{"compound": "Fe3Ni3Pt2", "space_group": "Pmmm", "method": "r²SCAN", "Pt atomic magnetic moment μ(Pt) [Bohr magnetons]": 0.37}
{"compound": "La2Sc2BiSb", "space_group": "I4mm", "method": "r2SCAN+rVV10", "Sc atomic magnetic moment μ(Sc) [Bohr magnetons]": 0.66, "Bi atomic magnetic moment μ(Bi) [Bohr magnetons]": -0.05, "Sb atomic magnetic moment μ(Sb) [Bohr magnetons]": -0.05}
{"compound": "Mn3FeSn2(PO4)6", "space_group": "P1", "method": "r2SCAN+U", "Fe atomic magnetic moment μ(Fe) [Bohr magnetons]": -3.96}
{"compound": "CrTa2Se6", "space_group": "C2/m", "method": "r2SCAN+rVV10", "Cr atomic magnetic moment μ(Cr) [Bohr magnetons]": 2.71, "Ta atomic magnetic moment μ(Ta) [Bohr magnetons]": -0.06}